DFT results

Q: What does DFT-r2SCAN give for an O atom (bonded to 2 In and 1 Ga; to 2 In and 2 Ga without the defect; 3.28 Å from the defect) at an O vacancy holding one H (charge +1; as H on metal; the missing O was bonded to 1 Ga and 3 Zn; nearest metals Zn at 1.8 Å, Zn at 1.9 Å, Zn at 2.6 Å, Ga at 3.0 Å and In at 3.4 Å) in amorphous InGaZnO4 (remark: such values missed their lab check; a learned potential made the glass)?
A: The ¹⁷O quadrupole coupling C_Q (eQV_zz/h) is 4.31 MHz and the asymmetry parameter of the nuclear quadrupole interaction is 0.70.